Computed values

Calculations on Ba₃Sr₃SSe₃Te₂ (Cm, No. 8) with PBEsol yield a ΔHf of -1.96 eV atom⁻¹.
Calculations on In4CN2O (I-42m) with SOGGA yield a ΔHf of -0.07 eV atom⁻¹.
Calculations on Li₃Ag₂AuAt₆ (P31m, No. 157) with r2SCAN+rVV10 (remark: doubtful: it includes the strain energy of another functional's geometry) yield a ΔHf of -0.74 eV atom⁻¹.
With r2SCAN, we obtain for MgZn2Hg3S5Se (Cm) a ΔHf of -0.69 eV atom⁻¹.
Calculations on HfTaZnGa intermetallic (I-4m2, No. 119) with MS-B86bl yield a ΔHf of -0.23 eV atom⁻¹.
With r2SCAN, we obtain for TaTiSiC₃ (P3m1, No. 156) a ΔHf of -0.17 eV atom⁻¹.
Calculations on IrRh₃ intermetallic (Pmmm, No. 47) with OFR2 yield a ΔHf of -0.02 eV atom⁻¹.
With HSE06, we obtain for BaGeN₂ (P4/nmm, No. 129) a ΔHf of -0.23 eV atom⁻¹.
Calculations on Ca₂AuAl₇ intermetallic (P-4m2, No. 115) with PBEsol yield a ΔHf of -0.31 eV atom⁻¹.
With HSE06, we obtain for tantalum tungsten tin selenide (Ta₂WSnSe₈) (P3m1, No. 156) (remark: doubtful: it includes the strain energy of another functional's geometry) a ΔHf of -0.58 eV atom⁻¹.
Calculations on CaHfPt₂Sn intermetallic (I-4m2, No. 119) with r2SCAN yield a ΔHf of -0.92 eV atom⁻¹.
With HSE06, we obtain for Zr₂AuCd intermetallic (P4mm, No. 99) (remark: doubtful: it includes the strain energy of another functional's geometry) a ΔHf of -0.34 eV atom⁻¹.
With SCAN, we obtain for PtCu (Pm-3m) a ΔHf of -0.13 eV atom⁻¹.
Calculations on Ra2ZrSnO6 (Fm-3m) with LAK yield a ΔHf of -3.04 eV atom⁻¹.
Calculations on potassium sodium phosphide (KNa₂P) (Fm-3m, No. 225) with r2SCAN yield a ΔHf of -0.41 eV atom⁻¹.
With r2SCAN, we obtain for thortveitite-type In₂Si₂O₇ a ΔHf of -2.51 eV atom⁻¹.